Calculated properties

MACE-MPA-0+D3(BJ) (machine-learned potential) gives a neutral N vacancy defect (VN) (site 3 of 4) in orthorhombic indium aluminum nitride (InAlN2) [Pmn21] (relative to the pure elements, supercell of 32 atoms) an E_f of 4.11 eV.
PBEsol+D3(BJ) predicts that a neutral Ba-on-Na antisite (BaNa) in hexagonal Na3Ba3AsSb2 [P-62m] (relative to the pure elements, supercell of 27 atoms) (remark: doubtful: it includes the strain energy of another functional's geometry) has an E_f of 0.08 eV.
SevenNet-0 (machine-learned potential) predicts that a neutral Al interstitial (Al_{i}) in orthorhombic calcium aluminum silicide (Ca4Al3Si) [Pmm2] (relative to the pure elements, supercell of 32 atoms) has an E_f of 0.20 eV.
GGA-PBEsol predicts that a neutral Te vacancy defect (VTe) (next to 6 Ba) in trigonal barium tin telluride (Ba2SnTe3) [P-3m1] (relative to the pure elements, supercell of 24 atoms) has an E_f of 3.91 eV.
PET-OMat-S (machine-learned potential) gives a neutral Y-on-Sc antisite in YScCu [I4mm] (27-atom cell, from the pure elements) an E_f of 0.07 eV.
GGA-PBEsol gives a neutral N-on-C antisite (NC) in trigonal Hf2ZrC2N [P-3m1] (relative to the pure elements, supercell of 24 atoms) an E_f of -1.98 eV.
OFR2 gives a neutral Mn vacancy defect (VMn) (site 2 of 2) in hexagonal intermetallic NbMn2 [P63/mmc] (36-atom cell, Nb-rich growth conditions) (remark: doubtful: it includes the strain energy of another functional's geometry) an E_f of 2.21 eV.
rev-vdW-DF2 gives a neutral Rh vacancy defect (VRh) in tetragonal rhodium zinc tin silicide (Rh4Zn2SnSi) [P4/mmm] (relative to the pure elements, supercell of 32 atoms) (remark: doubtful: it includes the strain energy of another functional's geometry) an E_f of 1.26 eV.
r²SCAN predicts that a neutral Ga vacancy defect (VGa) in trigonal iron gallium boride (Fe6Ga2B) [P31m] (relative to the pure elements, supercell of 27 atoms) has an E_f of 1.93 eV.
r2SCAN+SOC gives a neutral Sr vacancy defect (VSr) in hexagonal intermetallic SrPd3Au2 [P6/mmm] (relative to the pure elements, supercell of 36 atoms) (remark: doubtful: it includes the strain energy of another functional's geometry) an E_f of 4.75 eV.
SOGGA gives a neutral Te vacancy (site 5 of 9) in Bi5SbTe9 [P3m1] (45-atom cell, from the pure elements) (remark: doubtful: it includes the strain energy of another functional's geometry) an E_f of 1.99 eV.
r2SCAN+SOC gives a neutral Ag-on-Pt antisite (next to 2 Ag, 2 Hf and 8 Pt) in HfPt6Ag [P4/mmm] (32-atom cell, from the pure elements) (remark: doubtful: it includes the strain energy of another functional's geometry) an E_f of 0.55 eV.